Computed values

Q: What does r2SCAN meta-GGA give for substitutional W solute on the Ta site at a coherent (112) twin boundary in Ta [Im-3m, #229] (laterally displaced from the ideal structure)?
A: The Bader charge of W (on the site nearest the fault plane) is -0.90 e, the distance from W to its nearest atom (on the site nearest the fault plane) is 2.785 Å, the Bader charge of W (far from the fault) is -0.94 e, the distance from W to its nearest atom (far from the fault) is 2.813 Å and the relaxation volume (far from the fault) is -2.5 Å³.

Q: What does r2SCAN on r2SCAN+rVV10 geometries give for a surface W atom (bonded to 10 W, and to Mo and Cl of the adsorbate; 0.1 Å below the adsorbate-free surface's top heavy atom) beside the adsorbed product of the step MoO2Cl2 → MoOCl2* + O* on bare W(110) slab (adsorbed at a surface density of 0.88 × 10¹⁴ per cm²) (remark: the product may have lower forms)?
A: The Bader charge of W (ground state) is 0.11 e and the Bader charge of W (with the core hole, counting its charge) is -0.49 e.

Task: estimate the r2SCAN meta-GGA result for vacancy-mediated W diffusion in AlTi2N [P6_3/mmc, #194] (occupying the Al lattice site, associated with a missing Al atom).
Answer: Bader charge of W (at the transition state) -2.17 e, magnetic moment of W (at the transition state) 0.0 μB, relaxation volume (at the transition state) -0.8 Å³, shortest W-Al distance (at the transition state) 2.57 Å and shortest W-Ti distance (at the transition state) 2.57 Å

Task: estimate the r2SCAN meta-GGA result for Rh-site W at the (111) ISF in Rh [Fm-3m, #225].
Answer: Bader charge of W (on the site nearest the fault plane) 1.17 e, distance from W to its nearest atom (on the site nearest the fault plane) 2.657 Å, Bader charge of W (far from the fault) 1.18 e, distance from W to its nearest atom (far from the fault) 2.666 Å and relaxation volume (far from the fault) 1.8 Å³

Q: What does r2SCAN on r2SCAN+rVV10 geometries give for a surface W atom (bonded to 3 N; 2.2 Å below the surface's top heavy atom; one of 16 alike) of bare tetragonal W2N(001), of the β-Mo2N type (remark: the surface is metastable, as it has a lower form)?
A: The Bader charge of W (ground state) is 0.77 e, the Bader charge of W (with the core hole, counting its charge) is 0.26 e and the range of the initial-state W 4f7/2 shifts over the like atoms (highest less lowest) is 0.14 eV.

Q: What does r2SCAN meta-GGA give for O replacing Se (OSe) in 2H-WSe2 (2H polytype, at the measured lattice, charge 0, atom: W with 1 O at 2.08 Å and 5 Se at 2.52 to 2.54 Å, 2.1 Å from the defect)?
A: The Bader charge of W (ground state) is 1.28 e and the change in the Bader charge of W (from the perfect crystal) is 0.18 e.

Q: What does r2SCAN meta-GGA give for W replacing In neighboring an O self-interstitial (W_In–O_i) in c-In2O3 (charge +1, on the In site with 6 O at 2.13 to 2.23 Å, atom: W with 7 O at 1.84 to 2.30 Å, part of the defect)?
A: The Bader charge of W (ground state) is 3.02 e.

Task: estimate the r2SCAN meta-GGA result for interstitial W diffusion in Nb2N [P-31m, #162].
Answer: Bader charge of W (at the transition state) -0.23 e, magnetic moment of W (at the transition state) 0.0 μB, relaxation volume (at the transition state) 19.6 Å³, shortest W-N distance (at the transition state) 2.09 Å and shortest W-Nb distance (at the transition state) 2.31 Å